Calculated properties

4H polytype of SiC (P6₃mc) with gallium substituted for 2.78% of its carbon atoms (1.3×10²¹ dopants per cm³), charge-neutral periodic doping, hexagonal site bonded to 4 silicon atoms, cell fixed to the undoped r2SCAN lattice, dopant site symmetry 3m, no spin-orbit interaction by TASK on r2SCAN geometries (remark: not checked against measurements; another form is close in energy, and other methods may prefer it; the valence band edge is ill-defined) => computed mean energy of the third-lowest majority-spin impurity band in the gap (above the valence band edge) 1.09 eV, computed bottom of the third-lowest majority-spin impurity band in the gap (above the valence band edge) 0.73 eV, computed top of the third-lowest majority-spin impurity band in the gap (above the valence band edge) 1.37 eV, filling of the third-lowest majority-spin impurity band in the gap 97 %, share on Ga of the third-lowest majority-spin impurity band in the gap 31 %, share on Ga's neighbors of the third-lowest majority-spin impurity band in the gap 24 %
4H polytype of SiC (P6₃mc) with aluminum substituted for 6.25% of its carbon atoms (3.0×10²¹ dopants per cm³), charge-neutral periodic doping, hexagonal site bonded to 4 silicon atoms, cell fixed to the undoped r2SCAN lattice, dopant site symmetry 3m, no spin-orbit interaction by LAK on r2SCAN geometries (remark: not checked against measurements; another form is close in energy, and other methods may prefer it) => computed mean energy of the third-lowest majority-spin impurity band in the gap (above the valence band edge) 2.11 eV, computed bottom of the third-lowest majority-spin impurity band in the gap (above the valence band edge) 1.22 eV, computed top of the third-lowest majority-spin impurity band in the gap (above the valence band edge) 2.80 eV, filling of the third-lowest majority-spin impurity band in the gap 78 %, share on Al of the third-lowest majority-spin impurity band in the gap 25 %, share on Al's neighbors of the third-lowest majority-spin impurity band in the gap 38 %